| Compound | Symmetry | Theory | Remark | Result |
|---|---|---|---|---|
| Pd6AuCd | P-6m2 | r²SCAN | - | volume 16 Å³/atom |
| Sm2Rh4InPb | P4/mmm | GGA-PBE | 4f moments left out | net magnetic moment 0.0 μB/atom |